First-principles data

Co4IrPtNi2Si8 in Cm by PET-OMat-S (machine-learned potential) → formation energy -0.6 eV atom⁻¹
ZnCl2 in P42/nmc, sheet, 2 layers by PBE+D3(BJ) → E_vac − E_CBM 3.6 eV
monoclinic ZnN2H4Se in P2_1, substitutional Cd on the Zn site (CdZn), 1 in 4 by DFT-PBEsol → lattice parameter a 3.924 angstrom, length of lattice vector b 6.462 angstrom, unit-cell parameter c 7.275 angstrom, average distance from the dopant site to its nearest neighbor 2.295 angstrom, relative change in volume per atom 3.462 %
β-Si3N4 in P63/m, O substituting for N (site 1 of 2), 1 in 16 by r2SCAN+D4 → theoretical widest DOS gap near the Fermi level EF 4.847 eV, theoretical energy gap between occupied and unoccupied states 0.000 eV; vs experiment: undoped Si3N4 (amorphous): band gap = 5.0 eV (stoichiometric)
WC-type niobium nitride, neutral N vacancy (VN), 36-atom cell, Nb-rich by rSCAN (remark: doubtful: it includes the strain energy of another functional's geometry) → ΔEf 2.1 eV
Cu2ZnO4 in Fddd, Ag substituting for Cu, 1 in 8 by PET-MAD-S 1.6 (machine-learned potential) → substitution energy 1.7 eV
TiSiC2 in P63mc, neutral Si-on-C antisite (next to 3 Si and 1 Ti), 32-atom cell, from the pure elements by PET-MAD-S 1.6 (machine-learned potential) → ΔEf 2.7 eV
(010)-oriented monoclinic AlB3N3P surface in Cm, 7.0 Å film by HSE06@PBE → theoretical minimum direct band gap 2.136 eV
MgZn4SSe4 in R3m by PET-OMat-S+D3(BJ) (machine-learned potential) → volume 23 Å^3/atom
orthorhombic Ag12AlSiSb2 in Fmm2 by rSCAN → theoretical VBM–CBM gap 0.0 eV
NbVN2 in P3m1, (11-20) surface, 7.7 Å film by DFT-PBEsol → WF 3.9 eV
orthorhombic Mo3ReS8 in Pmm2, neutral S vacancy (VS) (site 4 of 4), 24-atom cell by TPSS → density of electronic states g(E) within roughly 0.4 eV on either side of the Fermi level 0.215 states/eV per atom
CrGeTe2 in P-3m1 by PET-OMat-S (machine-learned potential) → shear modulus (VRH average) 23.88 GPa, E_VRH 62.23 GPa, ν_VRH 0.303, speed of sound (longitudinal, polycrystalline) 3.722 km s⁻¹, polycrystalline shear wave velocity 1.978 km s⁻¹, Debye temperature derived from elastic moduli 222.6 K
cubic Mn2IrGe in F-43m by DFT-PBEsol → volume 13 Å^3/atom
orthorhombic ordered Sr1.5Ca1.5Hg2 in Amm2 by DFT-PBEsol → volume 32 Å^3/atom
AgLiS in F-43m by HSEsol → theoretical VBM–CBM gap 1.5 eV
(100)-oriented orthorhombic WFeCo2P2 surface in Pmn2_1, 7.2 Å film by DFT-PBEsol → density of electronic states g(E) within roughly 0.2 eV on either side of the Fermi level 1.024 states/eV per atom, spin polarization around the Fermi energy -17.65 %, largest on-site spin moment 1.672 Bohr magnetons
cubic KRbAgAlF6 in F-43m by DFT-PBE → mean electronic dielectric constant ε∞ 2.272, directionally averaged long-wavelength refractive index 1.507, double refraction (ne − no) 0.000
(11-20)-oriented rhombohedral Zr2CN surface in R-3m, 9.8 Å film by DFT-PBEsol → WF 3.1 eV
tetragonal ordered Cu2Sb0.5As0.5 in P4mm, substitutional Si on the As site (SiAs), 1 in 4 by PET-OMAD-S (machine-learned potential) → substitution energy 0.0 eV
orthorhombic InB2AlP4 in Amm2, substitutional Si on the Al site (SiAl) (site 1 of 2), 1 in 4 by DFT (r2SCAN) → substitution energy 1.6 eV
monoclinic La3Al11 in C2/m, substitutional Ge on the Al site (GeAl) (12-fold site), 1 in 22 by DFT (r2SCAN) → lattice parameter a 13.78 angstrom, length of lattice vector b 10.13 angstrom, unit-cell parameter c 4.440 angstrom, mean distance between the dopant and its 12 nearest neighbours 3.102 angstrom, relative change in volume per atom 0.160 %
Ge3Si3N8 in P-6 by HSE06@PBE → theoretical widest DOS gap near the Fermi level EF 4.607 eV, theoretical energy gap between occupied and unoccupied states 4.607 eV
monoclinic GeSi2N4 in P2_1/m by hybrid DFT (HSE06) → theoretical widest DOS gap near the Fermi level EF 4.929 eV, theoretical energy gap between occupied and unoccupied states 4.929 eV